First-principles data

According to r²SCAN with half a core hole, an O atom (neighbours Ga at 1.84 Å (which has 4 O), In at 2.06 Å (4 O), In at 2.22 Å (6 O); 2.46 Å from the defect) at an O vacancy (charge +2; the missing O was bonded to 2 In and 1 Ga; nearest metals Ga at 2.1 Å, In at 2.5 Å, In at 2.5 Å, Ga at 2.6 Å and Ga at 3.3 Å) in amorphous InGaZnO₄ (a-InGaZnO₄) (convolved with a 1 eV broadening function, energies calibrated on the observed peak of ZnO) (remark: not checked against measurements; a learned potential made the glass) has an O K-edge σ_abs at peak 1 of 2 of 1.07 Mb and an absolute height of the 2nd of 2 peaks in the oxygen K-edge absorption spectrum of 0.75 Mb.